InSc (101) [P4/mmm, no. 123] / DFT (r2SCAN) / surface energy σ 1.11 J/m2
PrNi2Sn2 [I4/mmm], (001) surface, no spin / r²SCAN+rVV10 / surface energy σ 1.29 J/m2
ThLa4Sb5 (310) [I4/m, no. 87] / DFT (r2SCAN) / surface energy σ 0.58 J/m2
CoFe4V (111) [P4/mmm, no. 123] / DFT (r2SCAN) / surface energy σ 2.79 J/m2
TlTeS (-111) [P1, no. 1] / DFT (r2SCAN) / surface energy σ 0.15 J/m2
ε-Hf3N2 (01-15) / DFT (r2SCAN) / surface energy σ 1.81 J/m2
OsScHo (10-10) [P-62m, no. 189] / DFT (r2SCAN) / surface energy σ 1.27 J/m2
Bi3SbTe2 [C2/c], (11-2) surface / r²SCAN+rVV10 / surface energy σ 0.38 J/m2
Al6PtCa (201) [P4/mmm, no. 123] / DFT (r2SCAN) / surface energy σ 1.21 J/m2
Bi3AsTe6 [R3m], (10-17) surface / r²SCAN+D4 / surface energy σ 0.35 J/m2
Ti6ON2 (012) [Pnnm, no. 58] / DFT (r2SCAN) / surface energy σ 2.68 J/m2
CsDyZnTe3 [Cmcm], (041) surface / r²SCAN+rVV10 / surface energy σ 0.41 J/m2
TiCaN2 (201) [P4/nmm, no. 129] / r²SCAN+rVV10 / surface energy σ 1.49 J/m2
ZrAg2TeO6 (21-31) [R-3, no. 148] / DFT (r2SCAN) / surface energy σ 1.13 J/m2
AlBa5I4 (231) [I4/m, no. 87] / DFT (r2SCAN) / surface energy σ 0.32 J/m2
SnAg3Te3 (011) [P21/c, no. 14] / DFT (r2SCAN) (remark: perhaps lowered by a distortion) / surface energy σ 0.20 J/m2
Sn3ZnBa (101) [I4mm, no. 107] / DFT (r2SCAN) / surface energy σ 0.51 J/m2
Ag2SiO3 (010) [P212121, no. 19] / DFT (r2SCAN) / surface energy σ 0.81 J/m2
Ca4Ni2RuC5 [C2/m], (001) surface / DFT (r2SCAN) / surface energy σ 0.78 J/m2
ZnMg3S4 (210) [Pmn21, no. 31] / DFT (r2SCAN) / surface energy σ 0.59 J/m2
Cs2AgYBr6 [I4/m], (112) surface / DFT (r2SCAN) / surface energy σ 0.19 J/m2
FeMn3 (111) [P4/mmm, no. 123] / DFT (r2SCAN) / surface energy σ 1.94 J/m2
SrAlGeF [P4/nmm], (103) surface / DFT (r2SCAN) / surface energy σ 0.75 J/m2
MgCd3S4 [Pmn21], (010) surface / r²SCAN+rVV10 / surface energy σ 0.55 J/m2
InTh2 (101) [I4/mcm, no. 140] / DFT (r2SCAN) / surface energy σ 1.16 J/m2
GaZn2AgS4 (010) [Pmn21, no. 31] / DFT (r2SCAN) / surface energy σ 0.44 J/m2
Ta3NaO8 (101) [P21/c, no. 14] / DFT (r2SCAN) / surface energy σ 1.11 J/m2
La2SeS2 (01-13) [P-3m1, no. 164] / r²SCAN+rVV10 / surface energy σ 0.75 J/m2
monoclinic Nb2SrO6 (012) / DFT (r2SCAN) / surface energy σ 0.84 J/m2
Ba5CdAl5 [P-6m2], (10-10) surface / DFT (r2SCAN) / surface energy σ 0.55 J/m2
K2NiF4-type AlNdCaO4 (110) [I4mm, no. 107] / r²SCAN+U / surface energy σ 1.47 J/m2
AgZn2AlTe4 [I-42m], (101) surface / DFT (r2SCAN) / surface energy σ 0.37 J/m2